Calculated properties

Q: What does LDA give for Cd3Pb2S3Te2 (R3m)?
A: The average volume per atom is 31 A^3/atom.